trititanium aluminide in P63/mmc, molybdenum atom occupying a titanium lattice site, on 1 of 18 sublattice sites
functional: HSE06
theoretical ε(lowest unoccupied) − ε(highest occupied): 0.000 eV

NaSrGaF6 in P312, O substituting for F, 5.56% O
functional: mTASK
theoretical ε(lowest unoccupied) − ε(highest occupied): 3.979 eV

MnCr2TiSe6 in R3, Zn substituting for Cr (site 1 of 2), 1 in 6
functional: r2SCAN
theoretical ε(lowest unoccupied) − ε(highest occupied): 0.000 eV

GaAl6N3P4 in R3m, neutral P-on-N antisite (next to 3 Al and 1 Ga), 42-atom cell
functional: r2SCAN+D3(BJ)
theoretical ε(lowest unoccupied) − ε(highest occupied): 0.030 eV

HgZn2Te3 in Pm, antimony atom occupying a zinc lattice site (site 4 of 4), on 1 of 8 sublattice sites
functional: PBEsol
theoretical ε(lowest unoccupied) − ε(highest occupied): 0.000 eV

ScZnCrO4 in Imma, neutral Zn-on-Cr antisite, 28-atom cell
functional: HSE06
theoretical ε(lowest unoccupied) − ε(highest occupied): 1.357 eV
net spin magnetisation per cell: 2 Bohr magnetons
maximum spin magnetic moment on a single atom: 2.610 Bohr magnetons

Ga2Al2NP3 in R3m, neutral aluminum-on-phosphorus antisite (next to 3 Al and 1 Ga), 32 atoms/cell
functional: HSE06
theoretical ε(lowest unoccupied) − ε(highest occupied): 0.000 eV

Sc2Ni in Fd-3m, iron atom occupying a nickel lattice site, on 1 of 8 sublattice sites
functional: AM05
theoretical ε(lowest unoccupied) − ε(highest occupied): 0.000 eV

SnGeSi4 in Pm, phosphorus atom occupying a silicon lattice site (site 4 of 8), on 1 of 16 sublattice sites
functional: HSE06
theoretical ε(lowest unoccupied) − ε(highest occupied): 0.000 eV

ordered Cd0.25Hg0.25Zn0.5Se in P1, gallium atom occupying a zinc lattice site (site 2 of 2), on 1 of 8 sublattice sites
functional: optPBE-vdW
theoretical ε(lowest unoccupied) − ε(highest occupied): 0.000 eV

argutite (germania), molybdenum atom occupying a germanium lattice site, on 1 of 8 sublattice sites
functional: r2SCAN
theoretical ε(lowest unoccupied) − ε(highest occupied): 0.408 eV

Cd2HgSeTe2 in P3m1
functional: vdW-DF3-opt1
theoretical ε(lowest unoccupied) − ε(highest occupied): 0.000 eV

ordered AlP0.625Sb0.375 in Amm2, neutral interstitial phosphorus, 32 atoms/cell
functional: r2SCAN
theoretical ε(lowest unoccupied) − ε(highest occupied): 0.000 eV

MnFe2Al in I4/mmm, tin atom occupying an aluminum lattice site, on 1 of 8 sublattice sites
functional: PBEsol
remark: doubtful: the moment doesn't fit the electron count, so bands are partly filled on this k-mesh
theoretical ε(lowest unoccupied) − ε(highest occupied): 0.000 eV

Cs2V5O13 in I4mm
functional: HISS
theoretical ε(lowest unoccupied) − ε(highest occupied): 3.307 eV
maximum spin magnetic moment on a single atom: 0.748 Bohr magnetons

1T-platinum disulfide, bismuth atom occupying a platinum lattice site, on 1 of 9 sublattice sites
functional: HSE06
theoretical ε(lowest unoccupied) − ε(highest occupied): 0.590 eV
net spin magnetisation per cell: 1 Bohr magnetons
maximum spin magnetic moment on a single atom: 0.109 Bohr magnetons

SrRu2O6 in P-31m
functional: BEEF-vdW
theoretical ε(lowest unoccupied) − ε(highest occupied): 0.000 eV

Ti4AlN3 in P63/mmc, Cr substituting for Al, 12.5% Cr
functional: HSE06
theoretical ε(lowest unoccupied) − ε(highest occupied): 0.000 eV
maximum spin magnetic moment on a single atom: 3.657 Bohr magnetons

MgLu2TiO6 in P21/c, neutral titanium-site vacancy, 40 atoms/cell
functional: r2SCAN50
theoretical ε(lowest unoccupied) − ε(highest occupied): 4.969 eV
net spin magnetisation per cell: 4 Bohr magnetons
maximum spin magnetic moment on a single atom: 0.846 Bohr magnetons

rhombohedral LAO in R-3c, titanium atom occupying a lanthanum lattice site, on 1 of 8 sublattice sites
functional: HSE06
theoretical ε(lowest unoccupied) − ε(highest occupied): 2.997 eV
net spin magnetisation per cell: 1 Bohr magnetons
maximum spin magnetic moment on a single atom: 0.909 Bohr magnetons

bismuth monotelluride in P-3m1, strontium atom occupying a bismuth lattice site (site 3 of 3), on 1 of 18 sublattice sites
functional: SCAN+rVV10
remark: doubtful: the moment doesn't fit the electron count, so bands are partly filled on this k-mesh
theoretical ε(lowest unoccupied) − ε(highest occupied): 0.000 eV

chalcopyrite copper aluminum disulfide, iron atom occupying an aluminum lattice site, on 1 of 8 sublattice sites
functional: HSE06
theoretical ε(lowest unoccupied) − ε(highest occupied): 1.549 eV
net spin magnetisation per cell: 5 Bohr magnetons
maximum spin magnetic moment on a single atom: 3.825 Bohr magnetons

ordered Mg0.375Cd0.125Zn0.5S in P3m1, silver atom occupying a magnesium lattice site (site 1 of 3), on 1 of 9 sublattice sites
functional: DD-r2SCANH
theoretical ε(lowest unoccupied) − ε(highest occupied): 0.000 eV

LiSn2BiSe4 in P2/m, neutral Li-on-Bi antisite, 32-atom cell
functional: mBEEF
theoretical ε(lowest unoccupied) − ε(highest occupied): 0.000 eV

InAl5As2Sb4 in P3m1, Sn substituting for Sb (site 3 of 4), 1 in 12
functional: r2SCAN-L
theoretical ε(lowest unoccupied) − ε(highest occupied): 0.000 eV

BaOsTeO6 in P312
functional: HSE06
theoretical ε(lowest unoccupied) − ε(highest occupied): 1.449 eV
maximum spin magnetic moment on a single atom: 1.581 Bohr magnetons

NaSO2Br in P21/m, neutral sulfur-on-bromine antisite, 30 atoms/cell
functional: DD-r2SCANH
theoretical ε(lowest unoccupied) − ε(highest occupied): 3.114 eV
net spin magnetisation per cell: 1 Bohr magnetons
maximum spin magnetic moment on a single atom: 0.204 Bohr magnetons

BaPb2C2O6F2 in R-3m, copper atom occupying a lead lattice site, on 1 of 8 sublattice sites
functional: HSE06+D3(BJ)
theoretical ε(lowest unoccupied) − ε(highest occupied): 3.119 eV
net spin magnetisation per cell: 1 Bohr magnetons
maximum spin magnetic moment on a single atom: 0.761 Bohr magnetons

Ga7AlN6P2 in Pm, neutral Al-on-Ga antisite (site 5 of 5), 32-atom cell
functional: r2SCAN
theoretical ε(lowest unoccupied) − ε(highest occupied): 0.040 eV

AgSnAsTe3 in P21/m, silicon atom occupying an arsenic lattice site, with 25% silicon
functional: optB88-vdW
theoretical ε(lowest unoccupied) − ε(highest occupied): 0.000 eV

chalcopyrite ZnSnAs2 in I-42d, Ta substituting for Sn, 1 in 8
functional: WC
theoretical ε(lowest unoccupied) − ε(highest occupied): 0.000 eV

CuIn2AsS2 in I-4m2, Se substituting for S, 1 in 10
functional: PBEsol
theoretical ε(lowest unoccupied) − ε(highest occupied): 0.000 eV